First-principles data

When SrPtZn2Al [Imm2] is calculated with r2SCAN meta-GGA, the unscreened Drude plasma energy is 5.35 eV, the minimum principal-axis bare plasma energy ħω_p,min is 4.03 eV, the ħω of the lowest plasmon is 11.01 eV, the plasmonic quality factor −ε_1/ε_2 at 633 nm is 1.0, the solar absorptance of an opaque sample is 28 % and the fraction of daylight transmitted by a 10-nm-thick film is 30 %.